Calculations on a bilayer of α-In2Se3 (fourfold side up) on α-In2Se3 (fourfold side down) midway between AbBcA BaCcB and AbBcA CbAaC stacking (sites lettered from the bottom, anions in capitals, in an applied vertical field D/ε0, positive upward, atoms held fixed) with r2SCAN+rVV10 (remark: not checked against measurements) yield an energy relative to AbBcA BaCcB stacking at 2 V/nm of 22.12 meV per unit cell.